First-principles data

amorphous HfO$_{2}$ with 6.7 OH nm⁻² after the reaction O-H* + MoO$_{2}$Br$_{2}$ → O-MoO$_{2}$Br* + HBr, reaction MoO2Br* + H2 → MoHOBr(OH)*, supercell area of 1.19 nm² / r2SCAN+rVV10 (remark: one patch of a glass that a learned potential made) / q$_{B}$(reacting Mo, TS) from Bader charge analysis: 2.58 e / q$_{B}$(reacting O, TS) from Bader charge analysis: -1.09 e
clean W(110), reaction MoO2Br2 → MoO2Br* + Br* at a full inhibitor layer of butanethiol (bound by BuSH → C4H9S* + ½ H2; 6.1 per nm²), supercell area of 1.48 nm² / r2SCAN+rVV10 (remark: the inhibitors move aside, over an unknown barrier) / q$_{B}$(reacting Mo, TS) from Bader charge analysis: 1.09 e / q$_{B}$(reacting Br, TS) from Bader charge analysis: -0.53 e
hydroxylated m-ZrO$_{2}$(-111) at a bridging OH density of 4.5 per nm², functionalised by O-H* + MoO$_{2}$Br$_{2}$ → O-MoO$_{2}$Br* + HBr, reaction MoO2Br* + H2 → MoHO2* + HBr, supercell area of 1.33 nm² / r2SCAN+rVV10 (remark: the reference surface relaxed to a lower form) / q$_{B}$(reacting Mo, TS) from Bader charge analysis: 2.64 e / q$_{B}$(reacting Br, TS) from Bader charge analysis: -0.48 e
amorphous MoO$_{3}$ slab with a surface OH density of 4.1 per nm², modeling the native oxide on molybdenum, reaction RuCp2 → Ru(C5H5)* + C5H5* (RuCp2 = bis(cyclopentadienyl)ruthenium), supercell area of 1.46 nm² / r2SCAN+rVV10 (remark: one patch of a glass that a learned potential made; the saddle covers only part of the step) / q$_{B}$(reacting Mo, TS) from Bader charge analysis: 2.59 e / q$_{B}$(reacting O, TS) from Bader charge analysis: -0.87 e / q$_{B}$(reacting Ru, TS) from Bader charge analysis: 0.98 e
Cu2O(100) with 5.6 bridging OH per nm² (a model of copper's native oxide), carrying the product of O-H* + MoO2(acac)2 → O-MoO2(acac)* + Hacac, reaction MoO2(acac)* + H2 → MoHO(OH)(acac)*, supercell area of 1.43 nm² / r2SCAN+rVV10 (remark: the precursor's own reaction is doubtful) / q$_{B}$(reacting Mo, TS) from Bader charge analysis: 2.60 e / q$_{B}$(reacting O, TS) from Bader charge analysis: -0.98 e
clean TiN(100), reaction MoO2Cl2 → MoO2Cl* + Cl* at a full inhibitor layer of isopropanol (bound by iPrOH → C3H7O* + ½ H2; 5.0 per nm²), supercell area of 1.78 nm² / r2SCAN+rVV10 / q$_{B}$(reacting Mo, TS) from Bader charge analysis: 1.97 e / q$_{B}$(reacting Cl, TS) from Bader charge analysis: -0.64 e
bare WC(0001), ending in W, reaction MoO2Cl2 → MoOCl* + O* + Cl* (in which further bonds part too), 0.88 nm² cell / r2SCAN+rVV10 (remark: a structure isn't fully relaxed; other bonds change too) / q$_{B}$(reacting Mo, TS) from Bader charge analysis: 0.87 e / q$_{B}$(reacting O, TS) from Bader charge analysis: -0.97 e
clean Ru(10-10), reaction MoO2Cl2 → MoOCl2* + O* at a full inhibitor layer of aniline (bound by aniline → C6H6N* + ½ H2; 3.3 per nm²), supercell area of 0.92 nm² / r2SCAN+rVV10 (remark: an unconfirmed saddle; r2SCAN+rVV10's magnetism here may be an artefact; the inhibitors move aside, over an unknown barrier) / q$_{B}$(reacting Mo, TS) from Bader charge analysis: 1.68 e / q$_{B}$(reacting O, TS) from Bader charge analysis: -0.94 e